ordered K1.5Na0.5Ga3 (space group I4mm) by r²SCAN → maximum zone-centre vibrational frequency of the computational cell 284.5 cm⁻¹